Calculated properties

Q: What does PBEsol+D3 give for BaSrCa<sub>2</sub>P<sub>2</sub>O (I4mm, No. 107)?
A: The E<sub>f</sub> is -1.89 eV per atom.

Task: estimate the r2SCAN result for IrPbTe<sub>4</sub> (P2/m, No. 10) (remark: doubtful: it includes the strain energy of another functional's geometry).
Answer: E<sub>f</sub> -0.21 eV per atom

Task: estimate the PBEsol result for Rb<sub>2</sub>PtF<sub>6</sub> (P-3m1, No. 164).
Answer: E<sub>f</sub> -2.17 eV per atom

Q: What does r2SCAN give for IrCo<sub>4</sub> (C2/m, No. 12) (remark: doubtful: it includes the strain energy of another functional's geometry)?
A: The E<sub>f</sub> is 0.04 eV per atom.

Q: What does PBEsol give for Cd<sub>4</sub>BeSTe<sub>4</sub> (R3m, No. 160)?
A: The E<sub>f</sub> is -0.36 eV per atom.

Task: estimate the PET-OMat-S (machine-learned potential) result for Li<sub>8</sub>In (I4/mmm, No. 139) (remark: doubtful: it relaxed to a cell whose proportions differ from the given one's by over 8%).
Answer: E<sub>f</sub> -0.12 eV per atom

Task: estimate the LDA result for CoCu (P-3m1) (remark: doubtful: it includes the strain energy of another functional's geometry).
Answer: E<sub>f</sub> 0.23 eV per atom

Task: estimate the HSE06 result for RbTlLi2Cd2Te4 (C222).
Answer: E<sub>f</sub> -0.84 eV per atom